DFT results

formula  case  method  remark  result
homogeneous gas reaction SiH2Cl2 + O → SiHCl2 + OH (abstraction by O)  -  ωB97X-D3(BJ)  -  reaction entropy at 298 K and 1 bar 32.3 J/(mol K); zero-point contribution to the reaction enthalpy -2.9 kJ/mol
second transition state in the aqueous cleavage of the Zn-O bond of Zn(OH)(H2O)2-OSn(OH)3 (a cluster model of an oxide of In, Ga, Zn or Sn, such as IGZO or ITO) by oxalic acid  3 further explicit waters, etchant at 1 mol/L, a path on which the metal first binds the new group; at this point: Zn-O forms  ωB97M-V/SMD//B3LYP-D4  the vibrations don't confirm a saddle  Zn-O Wiberg bond order (bond to the leaving group) 0.15; intrinsic atomic orbital charge on the central Zn 1.57 e; intrinsic atomic orbital charge on the leaving O -0.97 e